First-principles data

LAK on r2SCAN geometries predicts that cubic SiC (3C, F-43m) doped with 7.6×10²⁰ cm⁻³ B (1.56% of the Si sites) (periodic neutral impurities, r2SCAN lattice of the undoped host, spin-orbit coupling neglected) (remark: the same calculation in HSE06 missed its lab check) has a calculated shift in bandgap energy from the undoped to the doped crystal (host-like band edges) of -0.036 eV.

LAK on r2SCAN geometries predicts that bulk BP (F-43m) in which Te substitutes for 6.25% of the P (N_Te = 2.7×10²¹ cm⁻³) (periodic neutral impurities, r2SCAN lattice of the undoped host, spin-orbit coupling neglected) (remark: the same calculation in HSE06 missed its lab check) has a calculated shift in bandgap energy from the undoped to the doped crystal (host-like band edges) of -0.110 eV.

r2SCAN meta-GGA gives rutile GeO2 (P42/mnm) doped with Sb on 4.17% of the Ge sites (1.5×10²¹ cm⁻³) (periodic neutral impurities, r2SCAN lattice of the undoped host, spin-orbit coupling neglected) (remark: the same calculation in HSE06 missed its lab check) a calculated shift in bandgap energy from the undoped to the doped crystal (host-like band edges) of -0.046 eV.

TASK on r2SCAN geometries gives Si3Ge:Zn (P-4m2, [Zn] = 7.5×10²⁰ cm⁻³, 6.25% of Ge sites) (chemically ordered alloy, periodic neutral impurities, r2SCAN lattice of the undoped host, spin-orbit coupling neglected) (remark: the same calculation in HSE06 missed its lab check) a calculated shift in bandgap energy from the undoped to the doped crystal (host-like band edges) of -0.170 eV.

TASK on r2SCAN+rVV10 geometries predicts that Re-doped 2H-MoTe2 (P63/mmc) with 2% of Mo sites substituted (2.6×10²⁰ cm⁻³) (no SOC, bulk layered, periodic neutral dopants at the undoped r2SCAN+rVV10 lattice constants, mm2 site) (remark: not checked against measurements; another form is close in energy, and other methods may prefer it; other states lie between the host-like edges) has a calculated shift in bandgap energy from the undoped to the doped crystal (host-like band edges) of 0.004 eV.

TASK on r2SCAN geometries gives Br-doped ZnO (P63mc, 1.39% of O sites substituted, 5.9×10²⁰ cm⁻³) (periodic neutral impurities, r2SCAN lattice of the undoped host, spin-orbit coupling neglected) (remark: the same calculation in HSE06 missed its lab check) a calculated shift in bandgap energy from the undoped to the doped crystal (host-like band edges) of -0.019 eV.

TASK on r2SCAN geometries predicts that Al-doped cubic ZnS (F-43m) with 1.56% of the Zn sites substituted (4.0×10²⁰ cm⁻³) (periodic neutral impurities, r2SCAN lattice of the undoped host, spin-orbit coupling neglected) (remark: the same calculation in HSE06 missed its lab check) has a calculated shift in bandgap energy from the undoped to the doped crystal (host-like band edges) of -0.029 eV.

r2SCAN on r2SCAN+rVV10 geometries gives F-doped 2H-MoSe2 (P63/mmc) with 2.08% of Se sites substituted (6.7×10²⁰ cm⁻³) (bulk vdW solid, neutral dopant array, undoped-host lattice parameters from r2SCAN+rVV10, site point group m, SOC off) (remark: not checked against measurements; another form is close in energy, and other methods may prefer it; other states lie between the host-like edges) a calculated shift in bandgap energy from the undoped to the doped crystal (host-like band edges) of 0.006 eV.

TASK on r2SCAN geometries gives α-Ga2O3 (R-3c) with a 3.12% Ti fraction on the Ga sublattice (1.3×10²¹ cm⁻³) (neutral dopant array, unrelaxed cell (undoped r2SCAN lattice), site symmetry 1, SOC off) (remark: the same calculation in HSE06 missed its lab check; another form is close in energy, and other methods may prefer it; other states lie between the host-like edges) a calculated shift in bandgap energy from the undoped to the doped crystal (host-like band edges) of 0.119 eV.

TASK on r2SCAN+rVV10 geometries gives 2H-MoTe2 (P63/mmc) with S on 6.25% of the Te sites (1.6×10²¹ cm⁻³) (bulk layered crystal, periodic array of neutral dopants, at the undoped r2SCAN+rVV10 lattice, no spin-orbit coupling) (remark: the same calculation in HSE06 missed its lab check; other states lie between the host-like edges) a calculated shift in bandgap energy from the undoped to the doped crystal (host-like band edges) of 0.003 eV.

LAK on r2SCAN geometries gives GaAlAs2:Cd (P-4m2, [Cd] = 3.4×10²⁰ cm⁻³, 3.12% of Al sites) (chemically ordered alloy, periodic neutral impurities, r2SCAN lattice of the undoped host, spin-orbit coupling neglected) (remark: the same calculation in HSE06 missed its lab check) a calculated shift in bandgap energy from the undoped to the doped crystal (host-like band edges) of -0.090 eV.

TASK on r2SCAN geometries gives crystalline InGaZnO4 (R3m) containing 7.7×10²⁰ cm⁻³ of substitutional Ta on 6.25% of the Zn positions (non-SOC calculation, crystal with distinct Ga and Zn layers, ordered array of charge-neutral dopants, local symmetry Cs, undoped lattice constants from r2SCAN) (remark: the same calculation in HSE06 missed its lab check) a calculated shift in bandgap energy from the undoped to the doped crystal (host-like band edges) of -0.070 eV.

LAK on r2SCAN geometries gives bulk AlP (F-43m) in which Be substitutes for 6.25% of the Al (N_Be = 1.5×10²¹ cm⁻³) (periodic neutral impurities, r2SCAN lattice of the undoped host, spin-orbit coupling neglected) (remark: the same calculation in HSE06 missed its lab check) a calculated shift in bandgap energy from the undoped to the doped crystal (host-like band edges) of -0.019 eV.

r2SCAN meta-GGA predicts that GaAlAs2 (P-4m2) with Mg on 12.5% of the Al sites (1.4×10²¹ cm⁻³) (ordered alloy, periodic array of neutral dopants, at the undoped r2SCAN lattice, no spin-orbit coupling) (remark: the same calculation in HSE06 missed its lab check) has a calculated shift in bandgap energy from the undoped to the doped crystal (host-like band edges) of -0.037 eV.

TASK on r2SCAN geometries predicts that Ge:Be (Fd-3m, [Be] = 3.4×10²⁰ cm⁻³, 0.781% of Ge sites) (periodic dopants in the neutral charge state, undoped r2SCAN lattice vectors, spin-orbit effects omitted, bottom of the conduction band taken at L) (remark: the same calculation in HSE06 missed its lab check; the band edge that is followed isn't the host's outermost in this method) has a calculated shift in bandgap energy from the undoped to the doped crystal (host-like band edges) of -0.044 eV.

LAK on r2SCAN geometries predicts that wz-CdSe (P6_3mc) with 2.78% Al substitution on the Cd sublattice, 4.9×10²⁰ cm⁻³ (periodic doping, neutral charge state, lattice vectors held at pristine r2SCAN+rVV10 values, SOC off) (remark: the same calculation in HSE06 missed its lab check) has a calculated shift in bandgap energy from the undoped to the doped crystal (host-like band edges) of -0.024 eV.

LAK on r2SCAN geometries gives bulk GaSb (F-43m) in which Te substitutes for 6.25% of the Sb (N_Te = 1.1×10²¹ cm⁻³) (periodic doping, neutral charge state, lattice vectors held at pristine r2SCAN+rVV10 values, SOC off) (remark: the same calculation in HSE06 missed its lab check) a calculated shift in bandgap energy from the undoped to the doped crystal (host-like band edges) of -0.037 eV.

TASK on r2SCAN geometries gives AlP (space group F-43m) doped with 3.8×10²⁰ cm⁻³ Si occupying 1.56% of the Al sublattice (periodic neutral impurities, r2SCAN lattice of the undoped host, spin-orbit coupling neglected) (remark: the same calculation in HSE06 missed its lab check) a calculated shift in bandgap energy from the undoped to the doped crystal (host-like band edges) of -0.048 eV.

r2SCAN meta-GGA gives α-Ga2O3 (R-3c) with a 6.25% Hf fraction on the Ga sublattice (2.6×10²¹ cm⁻³) (periodic neutral impurities, r2SCAN lattice of the undoped host, spin-orbit coupling neglected) (remark: the same calculation in HSE06 missed its lab check) a calculated shift in bandgap energy from the undoped to the doped crystal (host-like band edges) of 0.234 eV.

HSE06 on r2SCAN geometries gives bulk InAs (F-43m) in which Ca substitutes for 6.25% of the In (N_Ca = 1.1×10²¹ cm⁻³) (periodic doping, neutral charge state, lattice vectors held at pristine r2SCAN+rVV10 values, SOC off) (remark: this method missed its lab check) a calculated shift in bandgap energy from the undoped to the doped crystal (host-like band edges) of 0.233 eV.

LAK on r2SCAN geometries gives GaP (space group F-43m) doped with 7.7×10²⁰ cm⁻³ Be occupying 3.12% of the Ga sublattice (periodic neutral impurities, r2SCAN lattice of the undoped host, spin-orbit coupling neglected) (remark: the same calculation in HSE06 missed its lab check) a calculated shift in bandgap energy from the undoped to the doped crystal (host-like band edges) of -0.001 eV.

TASK on r2SCAN geometries predicts that bulk ZnTe (F-43m) in which Al substitutes for 6.25% of the Zn (N_Al = 1.1×10²¹ cm⁻³) (periodic doping, neutral charge state, lattice vectors held at pristine r2SCAN+rVV10 values, SOC off) (remark: the same calculation in HSE06 missed its lab check) has a calculated shift in bandgap energy from the undoped to the doped crystal (host-like band edges) of 0.001 eV.